DFT results

compound, system, theory, remark, energy change of the cation on relaxation from the neutral geometry (cation consists of weakly bound fragments) [eV]
gaseous AlCl3(C2H4), name: trichloro(ethylene)aluminium, ωB97M-V//ωB97X-D3(BJ), DFT may falsely share the charge between the ion's pieces, -1.08